Computed values

L12 yttrium trialuminide was studied in PET-OMat-S (machine-learned potential), where its volume equals 19.4 Å³/atom.
Within PET-MAD-S 1.6 (machine-learned potential), NiZnInBi (space group P3m1, trigonal) is found to have a volume of 20.3 Å³/atom.